Simulation summary

Formula  Symmetry  System  Method  Remark  Result
δ-molybdenum mononitride  P63mc  -3% uniaxial strain along [0001], other dimensions held  DFT (PBEsol)  -  E_strain 23.25 meV atom⁻¹; uniaxial stress σ (positive in tension) -25.51 GPa
WMo  Amm2  +1.5% uniaxial strain along [010], other dimensions held  PET-OMat-S (machine-learned potential)  -  E_strain 4.982 meV atom⁻¹; uniaxial stress σ (positive in tension) 6.625 GPa
monoclinic SnGe3Si2N8  Pm  +1.6% biaxial strain in the (001) plane  DFT (PBEsol)  doubtful  E_strain 5.445 meV atom⁻¹
cubic NaSrIn3P4  P-43m  +1% biaxial strain in the (001) plane  r2SCAN meta-GGA  -  E_strain 1.208 meV atom⁻¹; half-trace of the in-plane stress tensor (compression negative) 0.699 GPa